{"formula": "GaN", "sg": "P63mc", "case": "ordered alloy with Sc on 1 of 2 Ga sites, wurtzite structure, neutral GaScN2 cell of symmetry P3m1, Sc fills whole (0001) planes, in tension along [0001], other stresses relaxed", "xc": "r2SCAN meta-GGA", "strain energy (at 15% tensile strain) [meV/atom]": 151.5, "strain energy (at 17.5% tensile strain) [meV/atom]": 201.9, "strain energy (at 18.9% tensile strain) [meV/atom]": 230.7, "strain energy (at 20% tensile strain) [meV/atom]": 253.9, "strain energy (at 21.2% tensile strain) [meV/atom]": 279.7, "strain energy (at 22.5% tensile strain) [meV/atom]": 304.7}
{"formula": "InP (indium phosphide)", "sg": "#216", "case": "in biaxial tension in (100), equal strains in the plane, free along its normal", "xc": "r2SCAN meta-GGA", "strain energy (at 12% biaxial strain) [meV/atom]": 166.0, "strain energy (at 14% biaxial strain) [meV/atom]": 216.9, "strain energy (at 16% biaxial strain) [meV/atom]": 272.4, "strain energy (at 18% biaxial strain) [meV/atom]": 331.5, "strain energy (at 20% biaxial strain) [meV/atom]": 392.8, "strain energy (at 22% biaxial strain) [meV/atom]": 455.0}